{"compound": "diamond cubic Si", "space_group": "Fd-3m", "system": "Al on Si's site next to Au on Si's site, charge -1, spin 1/2, about Cs symmetry, nucleus: Au with 3 Si at 2.36 to 2.40 Å and 1 Al at 2.53 Å, part of the defect, 2.4 Å from the atom with the most spin", "method": "hybrid DFT (HSE06)", "remark": "transition-metal guests' couplings missed their lab check; the orbital term is left out, and may be large", "smallest-magnitude principal value of the ¹⁹⁷Au hyperfine tensor [MHz]": -0.29, "middle-magnitude ¹⁹⁷Au hyperfine A-tensor eigenvalue [MHz]": -52.3, "largest-magnitude principal value of the ¹⁹⁷Au hyperfine tensor [MHz]": -63.8, "core-polarization part of the isotropic ¹⁹⁷Au hyperfine coupling [MHz]": -4.57}